KFeTi2O6 (P4/mmm) was studied in PBE (remark: without LO-TO splitting), where its ω_max(Γ) equals 759 cm^-1.